DFT results

## Sn₂SbAs (P4/mmm)
AM05 results
remark: doubtful: it includes the strain energy of another functional's geometry
alloy formation enthalpy from the Fm3̄m parent compounds SnAs and SnSb: 37.36 meV per atom